First-principles data

When CO adsorbed on the hydroxylated bixbyite Y2O3 (111) surface (3.1 bridging OH nm⁻²) (coverage 0.52 per nm², intact) is calculated with r2SCAN+rVV10, the shortest C(adsorbate)-Y(surface) bond length is 2.71 Å and the largest Δd(C-O) on adsorption is 0.004 Å.